DFT results

Q: What does GGA-PBEsol give for Al5TaTi2 in P4/mmm, tetragonal?
A: The electronic density of states near the Fermi level (within about 0.4 eV) is 0.518 states/eV per atom.

Q: What does r²SCAN give for the W2Ta (10-10) surface in P-3m1, trigonal (thickness t = 3.9 Å)?
A: The electronic density of states near the Fermi level (within about 0.2 eV) is 1.073 states/eV per atom.